Simulation summary

Ag4 La1 Sn1 (#216), neutral tin antisite on the silver site (Sn_Ag), 24-atom cell, μ_i = μ_i(pure element) / r2SCAN / formation energy 0.35 eV
NiAs-type PtSn, substitutional iron on the tin site (Fe_Sn), 1/16 substitution / r2SCAN / density of states within about 0.4 eV of the Fermi level 0.390 states/eV per atom / spin polarisation near the Fermi level -10.59 % / net spin moment of the cell 3.674 μB / largest spin moment on one atom 3.552 μB
Hf3Zr5N8 (P-1), neutral Zr vacancy (site 2 of 3), 32-atom cell / r2SCAN / mean outward shift of the defect site's first shell of neighbours 0.091 Å / largest shift of a host atom 0.112 Å
Cl1 H4 N1 (#215) / PBEsol / longitudinal speed of sound in a polycrystal 5.438 km/s / transverse speed of sound in a polycrystal 3.036 km/s / elastic Debye temperature 484.2 K [lab value: Cl1 H4 N1 (solid, Pm-3m): Debye temperature 270 K (from elastic constants)]
Ga1 Se2 Y1 (#160) / AM05 / calculated band gap 0.00 eV
Ca2PdCuAl4 (Amm2), (010) surface, 4.2 Å film / r²SCAN+SOC (remark: doubtful: it includes the strain energy of another functional's geometry) / surface energy 1.22 J/m2
Cr1 O4 Pd1 (#109) / HSE06 / largest spin moment on one atom 1.862 μB
Al1 Ge2 Sb1 (#122) / PET-OMat-S (machine-learned potential) / bulk modulus 50 GPa
Au5 Pd2 Zn1 (#55), substitutional platinum on the gold site (Pt_Au) (site 3 of 3), 1/20 substitution / r2SCAN / lattice constant a 5.725 Å / lattice constant b 11.48 Å / lattice constant c 3.969 Å / mean distance from the doped site to its 12 nearest neighbours 2.841 Å / change in volume per atom -0.485 %
Co4 Ni1 Ru1(010) (#38), 7.5 Å thick film / LDA (remark: doubtful: it includes the strain energy of another functional's geometry) / surface energy 3.51 J/m2
B1 C1 Li1(11-20) (#194), 8.2 Å thick film / vdW-DF-cx (remark: doubtful: it includes the strain energy of another functional's geometry) / surface energy 3.03 J/m2
Mg1 Pd14 Ti1 (#123), neutral vacancy on the palladium sublattice (V_Pd) (site 1 of 5), 32-atom cell, μ_i = μ_i(pure element) / LAK (remark: doubtful: it includes the strain energy of another functional's geometry) / formation energy 0.71 eV
Cr2 Mo1 (#194), neutral vacancy on the chromium sublattice (V_Cr) (12-fold site), Cr-rich limit, 36-atom supercell / r2SCAN / formation energy 1.73 eV
Cu1 Ga4 Ni2 Y1(10-10) (#166), 4.7 Å thick film / HSE06 (remark: doubtful: the cells may differ in a second way, such as a distortion that only some of them made, so their differences needn't come from the stated change) / work function 3.73 eV
Cu1 Ga1 Ir1 Zn1(100) (#119), 3.8 Å thick film / MACE-MPA-0 (machine-learned potential) / surface energy 1.17 J/m2
Cd3 S7 Zn4 (#8), neutral vacancy on the zinc sublattice (V_Zn) (site 4 of 4), 28-atom cell, μ_i = μ_i(pure element) / r2SCAN / formation energy 4.66 eV
Cd2HgTe3 (Pmn21), (100) surface, 9.2 Å film / mBEEF / ionization potential 5.53 eV
Ru4IrCo9 (P3m1) / BLYP / density of states within about 0.4 eV of the Fermi level 1.107 states/eV per atom / spin polarisation near the Fermi level -18.46 % / largest spin moment on one atom 1.610 μB
Ca1 Mg4 Pd2 (#136) / PBEsol / bulk modulus 56 GPa
Al1 Fe1 Ga4 (#140) / PBEsol / formation energy -0.15 eV/atom
La1 Pb1(001) (#141), 16.6 Å thick film / HSE12 / density of states within about 0.2 eV of the Fermi level 0.540 states/eV per atom
Cu1 In1 Mg1 Pt1 (#216) / PBEsol / density of states within about 0.4 eV of the Fermi level 0.312 states/eV per atom
Cd1 Se2 Te2 Zn3 (#160), neutral tellurium antisite on the cadmium site (Te_Cd), 32-atom supercell / WC / calculated gap between filled and empty levels 0.105 eV
Bi1 Co4 In4 Sb1 Sn2 (#6) / HSE06 / density of states within about 0.4 eV of the Fermi level 0.494 states/eV per atom